compound; space group; method; result
NSe5Zr4; C2/m; r²SCAN; enthalpy of formation -1.6 eV/atom
Br6LiOsRb; P312; r²SCAN+rVV10; "Néel point 14 K; magnetic ordering temperature in the mean-field approximation 20 K; asymptotic Curie temperature 18 K; bandwidth of the spin-wave dispersion 7.7 meV; maximum spin wave speed c_max 0.92 km/s; lowest magnon propagation speed 0.37 km/s"
Hf2N; R-3m; r²SCAN; "Hf 5d electron count per atom (filled states) 2.7; occupied Hf 5d band center relative to the Fermi level -2.54 eV; N 2p electron count per atom (filled states) 4.0; occupied N 2p band center relative to the Fermi level -5.69 eV"
Ag2Au2Zn3; C2/m; r²SCAN; enthalpy of formation -0.1 eV/atom
Bi2CaO10P2; Fdd2; r²SCAN; "average Bader volume per Ca atom 12.9 Å³; average Bader volume per Bi atom 18.0 Å³; average Bader volume per P atom 2.8 Å³; average Bader volume per O atom 16.0 Å³"
NaFeAs (sodium iron arsenide); P4/nmm; r²SCAN; "me* (∥ ab) 2.3 m0; me*[001] 1.8 m0"
SrNi2Ti2O7; Fmm2; r²SCAN+U; "energy above the convex hull 45 meV per atom; mass density 5.18 g/cm³"
Ca4Si3O9(OH)2; Ama2; HSE; "computed minimum direct band gap 6.60 eV; computed SOC-corrected band gap 6.60 eV"
In3Sc3Se8Zr; R-3m; r²SCAN+rVV10; "scandium 3d density of states at the Fermi energy per eV per scandium atom 0.042; indium 5s density of states at the Fermi energy per eV per indium atom 0.002; indium 5p density of states at the Fermi energy per eV per indium atom 0.005; zirconium 4d density of states at the Fermi energy per eV per zirconium atom 0.12; selenium 4p density of states at the Fermi energy per eV per selenium atom 0.004"
GePtSn2Sr; I4mm; r²SCAN; "unscreened Drude plasma energy 3.90 eV; minimum Drude plasma frequency over polarization directions 3.73 eV; first (lowest) plasmon energy 13.22 eV; solar energy absorption of an opaque layer 42 %; daylight transmittance of a 10 nm film 20 %; width of the photon-energy range with hyperbolic dispersion 0.00 eV"
Bi4Ca2Sr3; P2_1/c; r²SCAN+rVV10; "mean atoms-in-molecules (AIM) charge on Sr 1.37 e; mean atoms-in-molecules (AIM) charge on Ca 1.37 e; mean atoms-in-molecules (AIM) charge on Bi -1.71 e"
LaMg6Cu6; Immm; r²SCAN; enthalpy of formation -0.1 eV/atom
GaNbO4 (gallium orthoniobate); I-4; r²SCAN+rVV10; "energy above the convex hull 209 meV per atom; cohesive energy Ec 5.95 eV/atom; mass density 2.68 g/cm³"
Cu2HgSe3SnTe; Cm; r²SCAN+rVV10; occupied Se 4p band center relative to the Fermi level -3.72 eV
Ag3Bi3MnSe8; R-3m; r²SCAN+rVV10; "minimum manganese–selenium bond distance d_min 2.61 angstrom; minimum silver–selenium bond distance d_min 2.80 angstrom; minimum bismuth–selenium bond distance d_min 2.91 angstrom"
Br8CsGa2Pa; P-1; r²SCAN+rVV10; "computed minimum direct band gap 0.84 eV; computed SOC-corrected band gap 0.71 eV"
BiCCa2La; P4/mmm; r²SCAN+rVV10; "calcium 3d density of states at the Fermi energy per eV per calcium atom 0.15; lanthanum 5d density of states at the Fermi energy per eV per lanthanum atom 0.34; lanthanum 4f density of states at the Fermi energy per eV per lanthanum atom 0.13; carbon 2p density of states at the Fermi energy per eV per carbon atom 0.65; bismuth 6s density of states at the Fermi energy per eV per bismuth atom 0.004; bismuth 6p density of states at the Fermi energy per eV per bismuth atom 0.035"
CaGeIr; P2_1/c; r²SCAN; mean ε2 over 800–2500 nm (interband only, no Drude term) 30
C16H12O2S; P-1; r²SCAN+rVV10; "minimum carbon–hydrogen bond distance d_min 1.08 angstrom; first-neighbor distance r(C–C) 1.37 angstrom; minimum oxygen–sulfur bond distance d_min 1.45 angstrom"
Cu3ScZn9; C2/m; r²SCAN; "scandium 3d density of states at the Fermi energy per eV per scandium atom 1.63; copper 3d density of states at the Fermi energy per eV per copper atom 0.11; zinc 3d density of states at the Fermi energy per eV per zinc atom 0.009"
Ba(OH)2·H2O; Pmc2_1; r²SCAN+rVV10 shifted to the HSE06 gap; "direct absorption onset at α = 1 μm⁻¹ 6.56 eV; computed offset of the absorption onset above the band gap 0.43 eV; direct absorption onset at α = 10 μm⁻¹ 7.69 eV; 589 nm absorption coefficient due to k-conserving transitions 0.00 per μm; ideal solar cell efficiency for a 0.5 μm thick absorber with direct absorption only 0.0 %"
Cl2Cs2F4Pa; C2/m; r²SCAN+rVV10; "magnitude of ms(Pa) with SOC 0.72 μB; total spin magnetic moment with spin-orbit coupling 0.94 μB per formula unit"
CaS6Y4; Cmcm; r²SCAN; "imaginary part of the interband dielectric function at 3 eV 0.72; imaginary part of the interband dielectric function at 5 eV 7.0"
MgYZn10; Pmmm; r²SCAN; "yttrium 4d density of states at the Fermi energy per eV per yttrium atom 0.88; zinc 3d density of states at the Fermi energy per eV per zinc atom 0.007"